Calculated properties

| formula | symmetry | case | method | remark | ionization potential [eV] |
|---|---|---|---|---|---|
| Ra2Sn (1 1 1) surface | Fm-3m, no. 225 | 4.9 Å slab | r2SCAN+SOC | - | 2.2 |
| Cs2NaVO4 (0 1 0) surface | P21/m, no. 11 | 9.2 Å slab | r²SCAN | - | 5.3 |
| CdAlAsSe (11-20) surface | R3m, no. 160 | 6.2 Å slab | PBEsol+D3 | - | 5.3 |
| InGeS3 | P-31m, no. 162 | ultrathin sheet, number of layers: 1 | HISS | - | 7.2 |
| BaTeS3 (0 0 1) surface | Pnma, no. 62 | 11.0 Å slab | SG4 | - | 4.7 |
| Ba2AuN2 (0 1 0) surface | C2/c, no. 15 | 8.5 Å slab | r²SCAN | - | 1.8 |
| ordered In2S1.5Se1.5 | Pm, no. 6 | ultrathin sheet, number of layers: 1 | r2SCAN+D3(BJ)-ATM+SOC | doubtful | 5.2 |
| YTlSeTe (11-20) surface | P-6m2, no. 187 | 6.3 Å slab | r²SCAN | - | 4.6 |